1. α-WP2, under uniaxial strain of +1.2% in the [001] direction: r2SCAN electronic density of states near the Fermi level (within about 0.2 eV) 0.252 states/eV per atom, E_strained − E_unstrained 1.992 meV per atom, uniaxial stress (+ tensile, − compressive) 3.795 GPa
2. ordered ZnS0.5Se0.5 (R-3m): r2SCAN electronic density of states near the Fermi level (within about 0.2 eV) 0.128 states/eV per atom
3. Pt6GeSi2 (P31m), +2.25% biaxial strain in the (0001) plane: r2SCAN+rVV10 electronic density of states near the Fermi level (within about 0.2 eV) 0.167 states/eV per atom, E_strained − E_unstrained 8.067 meV per atom, mean in-plane stress (negative in compression) 3.745 GPa
4. Cd3PSb (Cmme): PBEsol (remark: doubtful) electronic density of states near the Fermi level (within about 0.2 eV) 0.275 states/eV per atom
5. WHfS4 (P-6m2), at the lattice parameters of WMoS4: LDA electronic density of states near the Fermi level (within about 0.2 eV) 0.175 states/eV per atom
6. RhCo4Ag (P-6), +3% biaxial strain in the (10-10) plane: PBE electronic density of states near the Fermi level (within about 0.2 eV) 0.930 states/eV per atom, near-EF spin polarization -70.14 %, max. atomic spin moment ms 1.833 μB, mean in-plane stress (negative in compression) 8.316 GPa
7. AlNbSe2Te2 (P-6m2): SCAN electronic density of states near the Fermi level (within about 0.2 eV) 1.071 states/eV per atom
8. NiPdSi (F-43m), at the lattice parameters of PtPdSi: WC electronic density of states near the Fermi level (within about 0.2 eV) 0.724 states/eV per atom, average Fermi velocity 4.545 10⁵ m/s, max. atomic spin moment ms 0.000 μB
9. TiIrO3 (R3c): SCAN electronic density of states near the Fermi level (within about 0.2 eV) 0.533 states/eV per atom, near-EF spin polarization 96.55 %, max. atomic spin moment ms 0.672 μB
10. SrHfZn2 (P4/mmm), +2% axial strain along [001] at fixed cross-section: PBE electronic density of states near the Fermi level (within about 0.2 eV) 0.605 states/eV per atom, E_strained − E_unstrained 2.032 meV per atom, uniaxial stress (+ tensile, − compressive) 1.641 GPa
11. CoPtNi2 (P4mm): rSCAN electronic density of states near the Fermi level (within about 0.2 eV) 1.135 states/eV per atom, average Fermi velocity 3.196 10⁵ m/s, near-EF spin polarization -70.90 %, max. atomic spin moment ms 2.019 μB
12. ordered Hf0.25Zr0.25Ti0.5Si (Pm): LDA electronic density of states near the Fermi level (within about 0.2 eV) 0.305 states/eV per atom
13. IrAl2 (P4/mmm), (001) biaxial strain, ε = +1%: PBEsol electronic density of states near the Fermi level (within about 0.2 eV) 0.314 states/eV per atom, average Fermi velocity 8.609 10⁵ m/s
14. HfFePdSi2 (I-4m2): WC electronic density of states near the Fermi level (within about 0.2 eV) 0.526 states/eV per atom
15. Ti3Ta2Co4Cu (P4mm): PBEsol electronic density of states near the Fermi level (within about 0.2 eV) 1.141 states/eV per atom, near-EF spin polarization -3.52 %, max. atomic spin moment ms 1.002 μB
16. PdWS3Se (P3m1), at a pressure of 3 GPa: rev-vdW-DF2 electronic density of states near the Fermi level (within about 0.2 eV) 0.314 states/eV per atom